Calculated properties

[r²SCAN+rVV10] H-terminated Si(001)-(2×1), band of the Si-B stretch of BH2 bonded to two Si (mixed with the wag of BH2 bonded to two Si; the higher in wavenumber of 2 such; one mode per cell) at the reacting site after the step BH3(g) + H* → BH2* + H2(g) (at a surface Si atom), 2.4 nm² cell (remark: other bonds also changed, which the equation doesn't show; the product may have lower forms): ν̃_harm = 674 1/cm, harmonic band position after H → D exchange = 555 1/cm
[hybrid DFT (HSE06)] aluminium nitride, titanium interstitial defect, charge +2, 2 unpaired electrons: smallest eigenvalue of the on-site force-constant matrix of Ti = 22.1 eV/Å², on-site force constant of Ti along the intermediate principal axis = 26.1 eV/Å², maximum principal value of the onsite force-constant tensor Φii of the titanium atom = 26.1 eV/Å²